Computed values

RPBE against the same mixture gives Li5NdB16O28 in P1 (compare: mixture) a RPBE energy relative to the mixture of competing phases of 19 meV/atom.
phonons alone in r²SCAN, at 300 K gives Mg2In in P-62m an electron MFP at 300 K from r²SCAN of 11.6 nm.
r2SCAN meta-GGA gives yttrium indium hydride (Y2InH2) in I4/mmm, No. 139 a ρ(300 K) of 23.5 μΩ·cm.
r2SCAN meta-GGA predicts that Mg3Ti2B10 in P6/mmm has a ρ_calc of 3.36 g/cm³, an energy above the lowest-energy combination of other phases of 4 meV/atom, a crystal binding energy relative to isolated atoms of 5.65 eV/atom and a DOS at the Fermi level of 0.14 per eV per atom.
r²SCAN+rVV10 gives zirconium titanium nitride (Zr2TiN4) in R-3m, No. 166 a ΔH_f of -1.62 eV/atom.
r²SCAN+rVV10 predicts that Cd2WS4Br2 in Cm, No. 8 has a ρ_calc of 5.14 g/cm³, an energy above the lowest-energy combination of other phases of 194 meV/atom and a crystal binding energy relative to isolated atoms of 3.56 eV/atom.
r²SCAN+rVV10 predicts that NaCl-type TlBr has a ρ_calc of 6.56 g/cm³, an energy above the lowest-energy combination of other phases of 33 meV/atom and a crystal binding energy relative to isolated atoms of 2.84 eV/atom. Measurements on TlBr (CsCl type, Pm-3m) find a cohesive energy of 2.389 eV per atom. Measurements on TlBr (Pm-3m) find a density of 7.45 g/cm³ (298 K).
r²SCAN+D4 predicts that mercury bromide (Hg7Br4) in C2/m, No. 12 has a CBM effective mass of 0.29 mₑ.